First-principles data

harmonic transition-state theory on RPBE//rev-vdW-DF2 gives the fragmentation of cyclo[CH(SiH2)CHCHCHCH] into Cp and SiH2 (all species adsorbed) on the (210) plane of TiSi (Si termination, axes ordered b < c < a) (remark: the saddle is mainly another motion than the bond's breaking) a log10 of the forward rate constant in s⁻¹ (200 °C) of 6.8, a log10 of the forward rate constant in s⁻¹ (300 °C) of 7.8, a log10 of the forward rate constant in s⁻¹ (400 °C) of 8.6 and a log10 of the backward rate constant in s⁻¹ (300 °C, per site at unit coverages) of 3.8.